DFT results

- Ga at an Pd site in a-Pd80Si20, site-averaged: r²SCAN (remark: a learned potential made the glass) net Bader charge of Ga 0.65 e, Ga Bader volume 11.8 Å3, magnetic moment on Ga 0 μB, nearest-neighbour distance from Ga 2.52 Å
- As1 Ga1, substitutional tin on the gallium site paired with an arsenic-on-gallium antisite (Sn_Ga–As_Ga), charge +1, atom: Ga with 4 As at 2.44 to 2.47 Å, 4.0 Å from the defect: r²SCAN ground-state partial charge on gallium from Bader analysis 0.66 e, Δq_Bader(Ga) relative to the pristine bulk -0.01 e
- single Ga atom on free-standing monolayer 1H-MoTe2 with a single Mo vacancy, relaxed adsorption geometry: r2SCAN+rVV10 net Bader charge of Ga 0.42 e, Hirshfeld magnetic moment of Ga 0.07 μB, net spin moment 5 μB, shortest Ga–Te distance d_min 2.83 Å
- Ga1 N1, interstitial beryllium paired with substitutional beryllium on the gallium site (Be_i–Be_Ga), defect charge of +1: r²SCAN Bader partial charge q on one gallium atom lying 3.2 Å from the defect center 1.59 e, Bader partial charge q on one gallium atom lying 3.5 Å from the defect center 1.61 e, Ga Bader charge averaged over 2 atoms located 3.6 Å from the center of the defect 1.62 e, Bader partial charge q on one nitrogen atom lying 3.9 Å from the defect center -1.61 e, Bader partial charge q on one gallium atom lying 4.7 Å from the defect center 1.62 e